{"formula": "zirconia(111) [Fm-3m] on a zinc oxide (10-10) [P63mc] substrate", "xc": "r2SCAN+rVV10 with HSE06 band edges", "valence band step from ZnO to ZrO2 [eV]": -0.469, "conduction band step from ZnO to ZrO2 [eV]": 2.00}
{"formula": "MgO2H2(0001) [P-3m1] on top of gallium arsenide (111)B [F-43m]", "xc": "r2SCAN+rVV10", "work of separation per unit area [J m⁻²]": 0.729, "shortest interatomic distance across the interface [angstrom]": 2.00, "interface dipole (ID) [eV]": -3.95}
{"formula": "1L indium monoselenide in contact with tantalum(100)", "xc": "r2SCAN+rVV10", "remark": "the sheet didn't stay whole", "unrelaxed work of adhesion [J m⁻²]": 3.89, "vertical separation d_z at the interface [angstrom]": 1.97, "contact work function [eV]": 3.83, "vacuum level shift on adding the 2D layer [eV]": 1.26}
{"formula": "carbon(0001) [P63/mmc] on top of tin selenide (010) [Cmcm]", "xc": "r2SCAN+rVV10", "shortest interatomic distance across the interface [angstrom]": 3.53, "interface dipole (ID) [eV]": -0.179}
{"formula": "ruthenium(0001) coating on calcium zirconate (001)", "xc": "r2SCAN+rVV10", "remark": "this method failed a lab check: a work of adhesion's change between two substrates", "interface separation energy [J m⁻²]": 1.63, "work of adhesion (lesser of the work of separation and twice the metal surface energy) [J m⁻²]": 1.63, "Young contact angle θ_Y [°]": 120}
{"formula": "hafnium nitride (100) [Fm-3m] on top of tungsten diselenide (0001) [P63/mmc]", "xc": "r2SCAN+rVV10", "shortest interatomic distance across the interface [angstrom]": 2.95, "interface dipole (ID) [eV]": -1.85}
{"formula": "copper(001) coating on tungsten trioxide (−101)", "xc": "r2SCAN+rVV10 with HSE06 band edges", "φ_Bn [eV]": 0.0387}
{"formula": "tin monoxide (001) [P4/nmm] on top of rubidium sulfide (110) [Fm-3m]", "xc": "r2SCAN+rVV10", "work of separation per unit area [J m⁻²]": 0.241, "shortest interatomic distance across the interface [angstrom]": 3.54, "interface dipole (ID) [eV]": 0.892}
{"formula": "yttrium oxyfluoride (0001) [R-3m] on top of tin diselenide (0001) [P-3m1]", "xc": "r2SCAN+rVV10", "work of separation per unit area [J m⁻²]": 0.367, "shortest interatomic distance across the interface [angstrom]": 3.28, "interface dipole (ID) [eV]": 0.281}
{"formula": "Fd-3m C(110) on F-43m ScPdSb(110)", "xc": "r2SCAN+rVV10 with HSE06 band edges", "valence band step from ScPdSb to C [eV]": -1.22, "conduction band step from ScPdSb to C [eV]": 3.69}
{"formula": "Fm-3m CdF2(110) on P63mc ZnO(11-20), fit 3", "xc": "r2SCAN+rVV10 with HSE06 band edges", "valence band step from ZnO to CdF2 [eV]": -2.18, "conduction band step from ZnO to CdF2 [eV]": 0.524}
{"formula": "distrontium germanide (100) [Pnma] on top of copper gallium sulfide (103) [I-42d]", "xc": "r2SCAN+rVV10", "work of separation per unit area [J m⁻²]": 1.60, "shortest interatomic distance across the interface [angstrom]": 2.25, "interface dipole (ID) [eV]": -3.06}
{"formula": "Hf2N2S(01-11) [P-3m1] on top of Sr4As2O(001) [I4/mmm]", "xc": "r2SCAN+rVV10", "work of separation per unit area [J m⁻²]": 0.607, "shortest interatomic distance across the interface [angstrom]": 2.66, "interface dipole (ID) [eV]": 1.30}
{"formula": "R-3m NaInSe2(10-14) on F-43m GaAs(100), fit 2", "xc": "r2SCAN+rVV10 with HSE06 band edges", "valence band step from GaAs to NaInSe2 [eV]": -1.40, "conduction band step from GaAs to NaInSe2 [eV]": -0.921}
{"formula": "KTbS2(0001) [R-3m] on top of lanthanum oxide (0001) [P-3m1]", "xc": "r2SCAN+rVV10", "work of separation per unit area [J m⁻²]": 0.304, "shortest interatomic distance across the interface [angstrom]": 2.91, "interface dipole (ID) [eV]": -1.04}
{"formula": "monolayer WSSe (Se side down) on Mg(0001)", "xc": "r2SCAN+rVV10 with HSE06 band edges", "remark": "this method failed a lab check: a barrier's change between two contacts, against spectra", "φ_Bn [eV]": 0.642, "φ_Bp [eV]": 1.29}